Simulation summary

Nb3Mn2Ag [P4/mmm] by BLYP -> N(E) within ~0.4 eV of EF 0.791 states/eV per atom
Y2CoNiIn4 [Amm2] by DFT (r2SCAN) -> N(E) within ~0.4 eV of EF 0.636 states/eV per atom, maximum zone-centre vibrational frequency of the computational cell 203.6 cm-1, ΔH_mix relative to YNiIn2 (Cmcm) and YCoIn2 (Cmcm) -1.273 meV/atom